DFT results

CaAlSi (space group I4₁md) was studied in r2SCAN, where its volume equals 21.9 Å³/atom.

aluminium phosphide (space group P2/m) was studied in r2SCAN, where its shear modulus equals 49 GPa and its Young's modulus equals 123 GPa.